Calculated properties

Within r²SCAN, the (331) face of CdCu4Hf (F-43m) is found to have a surface energy of 1.95 J/m2.

The (310) surface of NbMo3 (Fm-3m) was studied in r²SCAN+rVV10, where its surface energy equals 3.62 J/m2.

The (101) face of ordered AgAlSe0.5S1.5 (C2) was studied in r²SCAN, where its surface energy equals 0.57 J/m2.

The (001) face of AuY5Te4 (I4/m) was studied in r²SCAN, where its surface energy equals 0.55 J/m2.

Within r²SCAN+rVV10, the (0001) surface of NdAl2Ge2 (P-3m1) is found to have a surface energy of 0.97 J/m2.

Within r²SCAN, the (111) face of Ir5Mn3 (Cmmm) is found to have a surface energy of 2.62 J/m2.

Within r²SCAN, the (111) face of In2IrRh (Fm-3m) is found to have a surface energy of 1.40 J/m2.

Within r²SCAN, the (101) face of Pt2YSi (Pnma) is found to have a surface energy of 1.44 J/m2.

Within r²SCAN, the (201) face of GaAuSm (Pnma) is found to have a surface energy of 1.21 J/m2.

Within r²SCAN+rVV10, the (110) face of Bi2In5Te (I4/mcm) is found to have a surface energy of 0.43 J/m2.

The (10-10) surface of Y3Rh4Hg (R-3m) was studied in PBEsol, where its surface energy equals 1.59 J/m2.

The (100) face of Nd2O5C (Cmcm) was studied in r²SCAN, where its surface energy equals 0.76 J/m2.

The (101) surface of In3Sb2Te (Immm) was studied in r²SCAN+rVV10, where its surface energy equals 0.51 J/m2.

The (001) face of Al3CuSb2Se2 (P-4m2) was studied in r²SCAN, where its surface energy equals 0.26 J/m2.

Within r²SCAN, the (010) face of TaMgLaCaO6 (Pc) is found to have a surface energy of 1.35 J/m2.

Within r²SCAN, the (110) face of Heusler-type Mn3Si is found to have a surface energy of 1.78 J/m2.

The (103) surface of NbI4 (Cmc21) was studied in r²SCAN+rVV10 (remark: perhaps lowered by a distortion), where its surface energy equals 0.28 J/m2.

The (001) surface of CuAl3P2Te2 (P-4m2) was studied in r²SCAN (remark: may be polar), where its surface energy equals 1.08 J/m2.

The (101) face of ordered ZnSnSb0.5P1.5 (P222_1) was studied in r²SCAN, where its surface energy equals 0.66 J/m2.

The (110) surface of Mg4Se3S (P-43m) was studied in r²SCAN+rVV10, where its surface energy equals 0.66 J/m2.

The (010) surface of Sr2Ca3Bi4 (P21/c) was studied in r²SCAN+rVV10, where its surface energy equals 0.66 J/m2.

The (001) face of Mn3Rb2O4 (Ibam) was studied in r²SCAN (remark: may be polar), where its surface energy equals 1.15 J/m2.

The (31-1) surface of Mn3Pd7 (C2/m) was studied in r²SCAN, where its surface energy equals 1.76 J/m2.

The (120) surface of Ba2AlGe2 (Ibam) was studied in r²SCAN, where its surface energy equals 0.48 J/m2.

The (0001) surface of Zr3GaC2 (P63/mmc) was studied in r²SCAN, where its surface energy equals 1.92 J/m2.

Within r²SCAN, the (061) face of Zn4SrGe2 (Cmmm) is found to have a surface energy of 0.65 J/m2.

Within r²SCAN, the (110) face of Sn2BaP2 (P4_2mc) (remark: may be polar) is found to have a surface energy of 0.54 J/m2.

Within r²SCAN, the (10-12) face of PbZr2N (P6_3/mmc) is found to have a surface energy of 1.28 J/m2.

The (0001) face of GdLa2O3 (P-3m1) was studied in r²SCAN, where its surface energy equals 1.01 J/m2.

Within r²SCAN, the (201) face of InPd2Dy2 (P4/mbm) is found to have a surface energy of 1.14 J/m2.

The (111) surface of ZrNbN (P4/nmm) was studied in r²SCAN, where its surface energy equals 2.30 J/m2.

Within r²SCAN+rVV10, the (101) face of Hg2AgBSe4 (I-42m) (remark: perhaps lowered by a distortion) is found to have a surface energy of 0.36 J/m2.